{"formula": "In2GaSb3Te9", "case": "sheet", "xc": "GGA-PBEsol", "remark": "doubtful: the cell and its end members may not have kept one structure", "mixing enthalpy ΔH_mix with respect to InSbTe₃ and GaSbTe₃ in the same 2D structure [meV per atom]": 0.524}